Computed values

When a substitutional W atom in diamond-cubic germanium [Fd-3m] (at the measured lattice, charge -1, spin 1/2, about D2d symmetry, nucleus: Ge with 4 Ge at 2.44 to 2.46 Å, 4.01 Å from the atom with the most spin, mean of 8 alike) is calculated with hybrid DFT (HSE06) (remark: the isotropic part lacks core polarization), the a_iso(⁷³Ge) is -0.96 MHz and the ⁷³Ge axial hyperfine parameter b (defined by A∥ = a + 2b) is -0.17 MHz.